{"compound": "fluorinated α-Al2O3(0001), with 15.3 bridging F per nm², after adsorbing 2.9 HF per nm²", "system": "1.37 nm² cell", "method": "r²SCAN+rVV10", "remark": "a rebuilt layer, which a real surface needn't reach", "valence band edge of the top half of the slab, referenced to the vacuum level [eV]": -8.56, "lowest unoccupied eigenvalue of the upper half of the slab, aligned to the vacuum level [eV]": -1.74}
{"compound": "breakdown of IrCl(CO)₃* into IrCl(CO)₂* and CO* on an Ir(111) surface carrying a preadsorbed Zn layer of 15.5 atoms per nm²", "system": "periodic surface cell of 1.03 square nanometres", "method": "r²SCAN+rVV10//rev-vdW-DF2", "remark": "the same calculation in rev-vdW-DF2 missed its lab check on clean surfaces' barriers; it may split as it lands; the barrier may be too high, as the path starts above the reactants' lowest state; the path may rise further; only an estimate, as no saddle converged; further bonds break past the saddle", "activation energy from the adsorbed reactant [eV]": 1.61}
{"compound": "tetragonal germanium oxide", "system": "aluminum–aluminum complex (Al_{Ge}–Al_{Ge}), Q = -1, S = 1/2, point group ~Cs", "method": "hybrid DFT (HSE06)", "total spin population on the Al atoms [electrons]": -0.01, "total spin population on the Ge atoms [electrons]": -0.01, "total spin population on the O atoms [electrons]": 1.03}
{"compound": "baddeleyite (zirconium oxide)", "system": "tantalum–chlorine complex (Ta_{Zr}–Cl_{O}), charge -1, spin 1/2, on the O site with 3 Zr at a mean 2.09 Å, about C1 symmetry, nucleus: Ta with 6 O at 2.09 to 2.32 Å and 1 Cl at 2.39 Å, part of the defect and with the most spin", "method": "DD-PBE0 on HSE06 geometries", "remark": "transition-metal guests' couplings missed their lab check; this charge is never the stable one; much of the isotropic part may be the PAW potential's error; the PAW potential made test molecules' isotropic parts too large; the orbital term is left out, and may be large; the isotropic part lacks core polarization", "isotropic part a_iso of the ¹⁸¹Ta hyperfine tensor [MHz]": -523}
{"compound": "SiH₂Cl₂* dissociation to SiH₂Cl* and Cl* on the Co/Si-terminated CoSi(100) surface with 13.7 preadsorbed Si atoms per nm²", "system": "periodic surface cell of 1.17 square nanometres", "method": "rev-vdW-DF2", "remark": "this method missed its lab check on clean surfaces' barriers; it binds differently on the clean surface", "coverage-induced shift of the transition-state energy from its clean-surface value, both relative to the gas phase [eV]": 1.45}
{"compound": "AbC BcA parallel bilayer of CdI₂-structured PbCl₂", "system": "anion positions in capital letters, lowest atomic plane first", "method": "r²SCAN+rVV10", "remark": "not checked against measurements", "ΔE_stack vs. AbC AbC [meV per unit cell]": -28.33}
{"compound": "HfZrO4", "space_group": "Pc", "system": "Rh on Hf's site, net spin 1 μB at charge -2 and 0 μB at charge -3, in a metastable form at charge -3", "method": "DFT (r2SCAN)", "remark": "a lower electronic state was found; such barriers missed their lab check, and real ones can be far lower", "classical electron trapping barrier from configuration-coordinate potential energy curves, defect charge -2 before capture [eV]": 0.06, "Marcus activation energy for electron capture by the defect in charge state -2 [eV]": 0.04}
{"compound": "the gas-phase oxidative addition Ir(Me-amd)(CO) + CH4 → IrH(Me-amd)(CH3)(CO)", "system": "Me-amd: N,N'-dimethylacetamidinate", "method": "ωB97M-V//ωB97X-D3(BJ)", "remark": "this method missed its lab check on transition metals' reaction enthalpies", "enthalpy of reaction at 298 K [kJ mol⁻¹]": -95.9, "Gibbs free energy of reaction at 100 °C and 1 bar [kJ mol⁻¹]": -43.5, "Gibbs free energy of reaction at 200 °C and 1 bar [kJ mol⁻¹]": -29.1, "Gibbs free energy of reaction at 300 °C and 1 bar [kJ mol⁻¹]": -15.0, "Gibbs free energy of reaction at 400 °C and 1 bar [kJ mol⁻¹]": -1.0}
{"compound": "SiCl₄* → SiCl₃* + Cl* on Si-terminated Mo₃Si(110) with 7.4 Cl nm⁻² preadsorbed", "system": "periodic surface cell of 1.35 square nanometres", "method": "rev-vdW-DF2", "remark": "this method missed its lab check on clean surfaces' barriers; the layer rearranges into a higher form than its reference, and a lower one may exist; the clean surface's value is doubtful", "coverage-induced shift of the transition-state energy from its clean-surface value, both relative to the gas phase [eV]": 1.56}
{"compound": "amorphous In-Ga oxide (In:Ga = 1:2)", "system": "O atom (bonded to 1 In and 3 Ga; 2.57 Å from the defect) at an O vacancy (charge 0; the missing O was bonded to 1 In and 2 Ga; nearest metals Ga at 1.2 Å, In at 2.2 Å, Ga at 2.6 Å, Ga at 2.8 Å and Ga at 3.5 Å)", "method": "LAK on r²SCAN geometries", "remark": "such values missed their lab check; a learned potential made the glass", "oxygen-17 quadrupolar coupling C_Q [MHz]": 2.55}
{"compound": "amorphous In-Ga mixed oxide with a molar In-to-Ga ratio of 1:5", "system": "O atom (bonded to 4 Ga at 1.89 to 2.27 Å), defect-free quenched configuration #5", "method": "HSE06 on r²SCAN geometries", "remark": "such values missed their lab check; a learned potential made the glass; the sign means little, as η is near 1", "oxygen-17 quadrupolar coupling C_Q [MHz]": 3.58}
{"compound": "HfO2", "space_group": "Pca21", "system": "Si on Hf's site next to Y on Hf's site, charge 0, spin 1/2, about C1 symmetry, nucleus: Y with 8 O at 2.21 to 2.81 Å, part of the defect, 4.44 Å from the atom with the most spin", "method": "hybrid DFT (HSE06)", "remark": "a lower, rearranged state exists; the electron may be partly the host's own; the isotropic part lacks core polarization", "⁸⁹Y isotropic hyperfine coupling constant [MHz]": 0.12, "anisotropic ⁸⁹Y hyperfine parameter b (A∥ = a + 2b) [MHz]": 0.03}
{"compound": "cubic ruthenium metal", "space_group": "#225", "system": "[211] tensile deformation with full transverse and shear relaxation", "method": "DFT (PBEsol)", "remark": "the same calculation in r2SCAN missed its lab check; in r2SCAN an instability sets in before the peak", "ideal tensile strength (ITS, first local maximum in true stress) [GPa]": 49.1}
{"compound": "free-standing (1̄11) slab of monoclinic (P21/c) ZrO₂ with 6 cation layers", "system": "with 2 H2O taken up on each face, doped with 1 Ti for Zr per 44 Å² cell, dopants in the second cation layer", "method": "r²SCAN+rVV10", "remark": "not checked against measurements", "⟨ECoN⟩ of Ti": 5.9, "⟨d_bond⟩ of Ti [Å]": 2.012, "mean Bader charge q_B of titanium [e]": 2.35, "mean bond-vector change far from the dopant atoms [Å]": 0.01}
{"compound": "Pd2Al3", "space_group": "P-3m1", "system": "D513 structure", "method": "DFT (r2SCAN)", "Al Bader charge (5 Pd, 6 Al coordination) [e]": 1.71, "Al Bader charge (6 Pd, 6 Al coordination) [e]": 1.80}
{"compound": "β-Si₃N₄ (101̄0) surface without adsorbates", "system": "C atom (in C5H7O2; bonded to H and 2 C) of reacted acetylacetone (enol) (split into C5H7O2 (on Si) and H (on N)), areal coverage of 0.76 per square nanometer", "method": "PBEsol ΔSCF on r²SCAN+rVV10 geometries", "remark": "its lab check passed, but had no case like this; other products may be lower; less sure, as electrons probably drifted into a level that the hole pulls down", "C 1s core-level binding energy (CLBE, from the surface's pre-adsorption vacuum level, aligned to one measured peak) [eV]": 290.53}
{"compound": "amorphous In-Ga-Zn-O (In:Ga:Zn = 5:1:3)", "system": "H atom (neighbours Zn at 1.73 Å (which has 5 O), Zn at 2.03 Å (4 O); nearest O at 2.48 and 2.75 Å; H at 1.59 Å) at two interstitial H from a split H2 (charge 0; as one H on metal and a hydroxyl; the metals nearest to either H are Zn at 1.7 Å, Zn at 2.0 Å, In at 2.5 Å, In at 2.6 Å and In at 2.6 Å)", "method": "DFT (r2SCAN)", "remark": "such values missed their lab check, which had only other elements; a learned potential made the glass", "²H quadrupole coupling C_Q (eQV_zz/h) [MHz]": 0.036, "quadrupole asymmetry parameter η": 0.40}
{"compound": "gaseous CoCp(CO)(NH3)", "system": "name: ammine(carbonyl)(cyclopentadienyl)cobalt", "method": "G0W0@ωB97X-D3(BJ)//ωB97X-D3(BJ)", "remark": "not checked against measurements; a ground state's spin is unsure", "binding energy of occupied level 7, counted from the highest, with levels of like energy grouped [eV]": 8.2, "binding energy of occupied level 8, counted from the highest, with levels of like energy grouped [eV]": 8.2, "binding energy of occupied level 9, counted from the highest, with levels of like energy grouped [eV]": 8.6, "binding energy of occupied level 10, counted from the highest, with levels of like energy grouped [eV]": 9.6, "binding energy of occupied level 11, counted from the highest, with levels of like energy grouped [eV]": 9.8, "binding energy of occupied level 12, counted from the highest, with levels of like energy grouped [eV]": 12.4}
{"compound": "bare Al(111)", "system": "Ga atom (in C2H6Ga; bonded to 2 C, and to 3 Al of the surface) of the adsorbed product of the step GaMe3 → GaMe2* + Me*, coverage 0.91 per nm²", "method": "PBEsol ΔSCF on r²SCAN+rVV10 geometries", "remark": "not checked against measurements; the product may have lower forms", "work-function-corrected Ga 2p3/2 core-level shift relative to Ga bonded to 3 C in gaseous GaMe3 (adsorbate-free surface Φ added) [eV]": -2.73}
{"compound": "amorphous In-Ga-Zn-O (In:Ga:Zn = 3:1:1)", "system": "O atom (bonded to 2 In and 1 Ga; 3.57 Å from the defect) at interstitial H (charge +1; as a hydroxyl; nearest metals Zn at 2.2 Å, In at 2.4 Å, In at 2.6 Å, Ga at 2.6 Å and In at 2.9 Å)", "method": "HSE06 on r²SCAN geometries", "remark": "such values missed their lab check; a learned potential made the glass", "oxygen-17 quadrupolar coupling C_Q [MHz]": 5.19}
{"compound": "germanium", "system": "hydrogen–silicon complex (Hᵢ–Si_{Ge}), at the measured lattice, charge 0, spin 1/2, about C3v symmetry, nucleus: Ge with 1 H at 1.74 Å and 3 Ge at 2.41 to 2.42 Å, with the most spin", "method": "PBEsol on HSE06 geometries", "remark": "this charge is never the stable one; probably depends on the cell's size", "Voronoi atomic spin population ρ [electrons]": 0.065}
{"compound": "orthorhombic dinickel silicide", "space_group": "#62", "system": "solute Al atoms, chemical-potential range limited by precipitation of the pure elements or by vacancies forming spontaneously, without other compounds as competing phases", "method": "DFT (r2SCAN)", "remark": "this method missed its lab check", "equilibrium activation energy for diffusion by the Ni vacancy mechanism, relative to its most stable site (Ni-rich limit) [eV]": 4.72, "equilibrium activation energy for diffusion by the Ni vacancy mechanism, relative to its most stable site (Si-rich limit) [eV]": 1.56}
{"compound": "three-coordinated Si defect (2 × Si, 1 × O neighbors) near the interface of Si(001) with HfSiO₄", "system": "0.6 Å into the Si from interface 2, the lower (001) face of Si against HfSiO4, total charge 0, reaction: Si-H + HF → Si-F + H2", "method": "RPBE", "remark": "one path at one site in one model; an end point may not be fully relaxed; more than one step, with one saddle converged; HSE06 and r2SCAN have different tops; not checked against measurements", "ΔE_TS relative to a lone neutral passivated DB and HF gas [eV]": 1.56}
{"compound": "(101)-oriented alpha-cristobalite SiO₂ with 4.9 Q3 Si-OH surface sites per nm²", "system": "band of the Si-O stretch of OH bonded to Si (mixed with the bend of OH bonded to Si; the lower in wavenumber of 2 such; one mode per cell) at the reacting site after the step O-HfCl3* + H2O → O-HfCl2(OH)* + HCl (earlier: HfCl4 binds at O-H and loses Cl as HCl), slab model with a cell area of 1.6 nm²", "method": "DFT (PBEsol)", "remark": "such values missed their lab check in r2SCAN+rVV10; the product may have lower forms", "ν̃_harm [cm⁻¹]": 935}
{"compound": "IrAl", "space_group": "Pm-3m", "system": "Na on Ir's site", "method": "DFT (r2SCAN)", "remark": "not checked against measurements; the ideal crystal is unstable in this method", "solution energy of Na relative to bulk Na and bulk Ir [eV]": 2.78}
{"compound": "TiSi2", "space_group": "Cmcm", "system": "interstitial N next to a vacancy of Ti", "method": "RPBE + defect scattering theory", "remark": "not checked against measurements", "average residual resistivity per at.% over crystal directions, dilute limit [μΩ cm per at.%]": 83.3}
{"compound": "Sr-doped polar orthorhombic Hf₀.₅Zr₀.₅O₂ (Pca2₁) with Sr on 3.12% of cation sites and charge-compensating vacancies on 1.56% of O sites", "system": "(001) film, in-plane biaxial strain 0%, a single quasi-random Zr₁₆Hf₁₅SrO₆₃ configuration, best (lowest) unconstrained path found for reversing P in 32 f.u.", "method": "r²SCAN+rVV10", "remark": "not checked against measurements", "polarization switching barrier [meV per formula unit]": 35.9}
{"compound": "a single Bi adatom at an A step (with a square microfacet) of Rh(111)", "method": "RPBE", "remark": "the same calculation in r2SCAN+rVV10 missed its lab check on metal adatoms", "adsorption energy at the step foot, relative to the free atom (negative = bound) [eV]": -4.390}
{"compound": "GaN(0001) with F at three quarters of a monolayer relative to top Ga, after HF adsorption of 1.0 per nm²", "system": "removal of one surface atom as GaF3(g), in-plane supercell area: 1.05 nm2", "method": "rev-vdW-DF2//r²SCAN+rVV10", "remark": "not checked against measurements; an upper bound; the polar slab has an unscreened field", "lowest removal energy found among the sites, with any ligands supplied by the surface [eV]": 5.41}
{"compound": "2H-MoTe2 (P63/mmc) with Zr on 4.17% of the Mo sites (5.4×10²⁰ cm⁻³)", "system": "bulk layered crystal, periodic array of neutral dopants, at the undoped r2SCAN+rVV10 lattice, site symmetry mm2, no spin-orbit coupling", "method": "TASK on r²SCAN+rVV10 geometries", "remark": "not checked against measurements; another form is close in energy, and other methods may prefer it", "doping-induced energy shift of the lowest VBM sublevel, minority spin [eV]": -0.291, "minority-spin spectral weight carried by the lowest level arising from the splitting of the valence band maximum (VBM) [%]": 20, "minority-spin VB edge shift (doped − undoped), second-lowest split level [eV]": -0.136, "minority-spin spectral weight of the second-lowest level of the split valence band edge [%]": 7, "doping-induced shift of the third-lowest split valence-band-edge level in the minority-spin channel [eV]": 0.047, "spectral weight of the 3rd-lowest sublevel of the split valence band maximum, minority-spin channel [%]": 35}
{"compound": "the aqueous cleavage of the Si-O bond of Si(OH)2-O in the ring Si(OH)2O(SiH2O)3 (a cluster model of SiO2) by H2F3⁻", "system": "3 further explicit waters, etchant at 1 mol/L, associative path", "method": "LC-ωPBE-D3(BJ)/SMD//B3LYP-D4", "remark": "this method missed its lab check", "reactant-complex free energy at 25 °C, referenced to the free reactants [kJ mol⁻¹]": 19.8, "first transition-state free energy with respect to infinitely separated reactants (silicon–fluorine bond formation and hydrogen transfer, 25 °C) [kJ mol⁻¹]": 47.5, "G_rel of the intermediate (adduct, 25 °C, separated reactants as reference) [kJ mol⁻¹]": 39.9, "free-energy change from the separated reactants to the second transition state (Si–O bond scission accompanied by hydrogen transfer) at 25 °C [kJ mol⁻¹]": 46.7, "relative Gibbs energy of the post-reaction complex (25 °C, separated reactants as zero) [kJ mol⁻¹]": 13.8}
{"compound": "rutile-phase TiO₂ containing 1 P in place of Ti and 1 N in place of O per 16 formula units", "system": "lowest-energy config. found, stress = 0, SG Cm, ideal rutile axes, a ≤ b", "method": "DFT-LDA", "remark": "the same calculation in PBEsol on the r2SCAN+rVV10 structure missed its lab check; the rutile cell is partly reconstructed; the rutile cell can't hold a distortion that may lower it", "optical dielectric constant along the a axis": 6.67, "ε^∞_bb": 6.62, "optical dielectric constant along the c axis": 7.92}